Simulation summary

We ran DFT-r2SCAN on Hg2Sb4O5Br4 (C2/c, no. 15) and found that its net magnetization is 0.0 Bohr magnetons per atom. When CaInSe2 (P4/nmm) is calculated with r2SCAN+rVV10, the net magnetization is 0.0 Bohr magnetons per atom. We ran rev-vdW-DF2 on 2H-PbI2 (P-3m1, no. 164) and found that its net magnetization is 0.0 Bohr magnetons per atom. We ran DFT-r2SCAN on Na2Tl2SiO4 (I-42m, no. 121) and found that its net magnetization is 0.0 Bohr magnetons per atom.